DFT results

[r²SCAN] Zn_Rh at the Σ5 (310)[001] STGB of CsCl-type RhAl, solute concentration at the boundary of 1 atom/0.84 nm² (remark: not checked against measurements): energy change on moving the solute from a substitutional site in bulk RhAl to the most stable segregation site = -1.63 eV